Simulation summary

formula & space group & case & theory & remark & result \\
\hline
C6GeSi3 & No. 8 & - & DFT-PBE & doubtful & cell parameter along the b axis 2.708 Å \\
Zr2TiPdSi4 & Pm & Ga substituting for Si (site 2 of 4), 25% Ga & DFT (r2SCAN) & - & cell parameter along the b axis 3.770 Å; mean dopant–neighbour distance over the 9 closest atoms 2.743 Å; per-atom volume change ΔV/V0 1.104 % \\
Na2Pt & Cmcm & Co substituting for Pt, under +1.5% of biaxial strain in the (10-10) plane, 1 in 8 & DFT-PBE & doubtful & cell parameter along the b axis 8.580 Å \\